First-principles data

compound  case  functional  remark  result
rhombohedral LaAlO3  calcium-on-lanthanum substitution (Ca_La), total spin moment of 2 μB in the +1 charge state and 1 μB in the 0 charge state  DD-r2SCAN  -  transition level above valence band (+1/0) 0.54 eV; transition level below conduction band (+1/0) 5.71 eV
zinc-blende Ge0.5Si0.5  interstitial gold atom (Au_i), modeled as ordered, charge state q = +1, no phonon scattering by electrons or holes  r2SCAN + T-matrix and Boltzmann transport  this method missed its lab check on dopants that give free carriers; may not be converged in the phonon mesh; rough, as it's largely extrapolated to long waves; the real, disordered material conducts heat much less well; rough, as an atom is too loosely held to be harmonic  lattice thermal conductivity at 300 K (1e21 defects/cm³) 8.69 W/(m K)